Q: What does HSE06+D3 give for a sheet of InRhF6 in C2/m (3 layers) (remark: doubtful)?
A: The harmonic mean of the directional hole effective masses is 4.892 m₀.

Q: What does HSE06 give for ordered In0.5Al0.5S in Pnma?
A: The harmonic mean of the directional hole effective masses is 0.422 m₀.

Q: What does r2SCAN give for Ba2SrIn3Sn3H3 in R3?
A: The harmonic mean of the directional hole effective masses is 0.083 m₀ and the mixing enthalpy with respect to P3m1 BaInSnH and P3m1 SrInSnH is 0.300 meV atom⁻¹.

Q: What does r2SCAN give for magnesium cadmium zinc telluride (MgCdZn3Te5) in Imm2?
A: The harmonic mean of the directional hole effective masses is 0.315 m₀.

Task: estimate the r2SCAN+D3(BJ) result for TiSnS3Se in Pm.
Answer: harmonic mean of the directional hole effective masses 0.459 m₀

Q: What does HSE06 give for MgZn3Ga2P2N8 in P1?
A: The harmonic mean of the directional hole effective masses is 1.046 m₀, the isotropic shear modulus μ (Hill approximation) is 105.4 GPa, the Hill-averaged Young's modulus is 267.1 GPa, the mixing enthalpy with respect to Pmn21 Mg2GaPN4 and Pmn21 Zn2GaPN4 is -2.213 meV atom⁻¹, the Poisson's ratio (Voigt–Reuss–Hill average) is 0.267 and the speed of sound (longitudinal, polycrystalline) is 8.006 km s⁻¹.

Task: estimate the rVV10 result for a freestanding sheet of manganese platinum sulfide (Mn3PtS8) in R-3m (2-layer-thick film) (remark: doubtful: the gap is so narrow that the bands may be inverted).
Answer: harmonic mean of the directional hole effective masses 0.347 m₀

Task: estimate the BEEF-vdW result for Cs3TlCd2Ti2O8 in P-4 (remark: doubtful).
Answer: harmonic mean of the directional hole effective masses 2.757 m₀

Q: What does r2SCAN give for lead niobium oxide (Pb3Nb2O8) in R-3m?
A: The harmonic mean of the directional hole effective masses is 0.922 m₀.

Q: What does PBEsol give for Mg2GeSiO6 in P21/c?
A: The harmonic mean of the directional hole effective masses is 1.544 m₀, the isotropic shear modulus μ (Hill approximation) is 139.1 GPa, the Hill-averaged Young's modulus is 344.6 GPa, the Poisson's ratio (Voigt–Reuss–Hill average) is 0.238 and the speed of sound (longitudinal, polycrystalline) is 9.310 km s⁻¹.

Task: estimate the r2SCAN+D3(BJ) result for Hf2ZrTiPt4S16 in C2/m.
Answer: harmonic mean of the directional hole effective masses 0.643 m₀

Q: What does r2SCAN give for Li2BaSiTe4 in I-42m?
A: The harmonic mean of the directional hole effective masses is 0.537 m₀.

Q: What does PBEsol give for ZrP2O6F2 in P-3m1 (remark: doubtful)?
A: The harmonic mean of the directional hole effective masses is 2.203 m₀.

Q: What does rev-vdW-DF2 give for ordered Sb2S1.5Te1.5 in Cm (remark: doubtful: the gap is so narrow that the bands may be inverted)?
A: The harmonic mean of the directional hole effective masses is 0.453 m₀.

Q: What does rev-vdW-DF2 give for InAl3Ga2Se5S in Cm?
A: The harmonic mean of the directional hole effective masses is 0.323 m₀ and the mixing enthalpy with respect to Cm InGa5Se5S and Cm InAl5Se5S is -18.30 meV atom⁻¹.

Task: estimate the r2SCAN result for Y4N2S2Se in C2/m.
Answer: harmonic mean of the directional hole effective masses 0.629 m₀

Q: What does SCAN+rVV10 give for calcium magnesium molybdenum oxide (CaMgMo2O8) in P422 (remark: doubtful)?
A: The harmonic mean of the directional hole effective masses is 1.815 m₀.

Q: What does MS-PBEl give for SnGe3RuP4 in P1?
A: The harmonic mean of the directional hole effective masses is 1.235 m₀.

Task: estimate the PBEsol result for barium strontium oxide (BaSr3O3) in R3m.
Answer: harmonic mean of the directional hole effective masses 1.101 m₀, isotropic shear modulus μ (Hill approximation) 12.98 GPa, Hill-averaged Young's modulus 35.22 GPa, highest phonon frequency at q = 0 for the cell used in the calculation 355.1 cm-1, mixing enthalpy with respect to P-43m Ba4O3 and P-43m Sr4O3 6.957 meV atom⁻¹ and Poisson's ratio (Voigt–Reuss–Hill average) 0.357

Task: estimate the r2SCAN+D3(BJ) result for BTeS in P-1.
Answer: harmonic mean of the directional hole effective masses 0.307 m₀

Q: What does LDA give for Sr2AlGeP in P21/m (remark: doubtful: the gap is so narrow that the bands may be inverted)?
A: The harmonic mean of the directional hole effective masses is 0.167 m₀.

Q: What does PBEsol give for magnesium lutetium titanium oxide (MgLu2TiO6) in P21/c?
A: The harmonic mean of the directional hole effective masses is 1.294 m₀, the isotropic shear modulus μ (Hill approximation) is 93.49 GPa, the Hill-averaged Young's modulus is 238.5 GPa, the Poisson's ratio (Voigt–Reuss–Hill average) is 0.276 and the speed of sound (longitudinal, polycrystalline) is 6.170 km s⁻¹.

Q: What does optB86b-vdW give for magnesium silver titanium selenide (MgAg2TiSe4) in I-4?
A: The harmonic mean of the directional hole effective masses is 0.910 m₀.

Task: estimate the r2SCAN result for calcium orthovanadate in C2/m.
Answer: harmonic mean of the directional hole effective masses 2.352 m₀

Q: What does r2SCAN give for ordered AlP0.6As0.4 in Cm?
A: The harmonic mean of the directional hole effective masses is 0.363 m₀.

Q: What does r2SCAN give for SnPbGe10S2Se10 in Cm?
A: The harmonic mean of the directional hole effective masses is 0.288 m₀ and the mixing enthalpy with respect to Pm SnGe5SSe5 and Pm PbGe5SSe5 is 0.073 meV atom⁻¹.

Task: estimate the rMS-RPBEl result for Al2CS in I-42d (remark: doubtful).
Answer: harmonic mean of the directional hole effective masses 0.516 m₀

Q: What does SG4 give for lanthanum silver fluoride (LaAgF4) in P4/mmm (remark: doubtful)?
A: The harmonic mean of the directional hole effective masses is 8.023 m₀.

Q: What does PBEsol give for CsSnBiI4Br2 in Cc?
A: The harmonic mean of the directional hole effective masses is 2.911 m₀.

Task: estimate the r2SCAN+rVV10 result for a freestanding sheet of tin sesquioxide in R-3 (2-layer-thick film).
Answer: harmonic mean of the directional hole effective masses 2.622 m₀

Q: What does PBEsol give for lutetium scandium iridium oxide (Lu5ScIrO12) in P1 (remark: doubtful: the gap is so narrow that the bands may be inverted)?
A: The harmonic mean of the directional hole effective masses is 2.413 m₀.

Q: What does mBEEF give for ordered BaAs2.5P0.5 in Cm?
A: The harmonic mean of the directional hole effective masses is 0.754 m₀ and the mixing enthalpy with respect to C2/m BaP3 and C2/m BaAs3 is 9.639 meV atom⁻¹.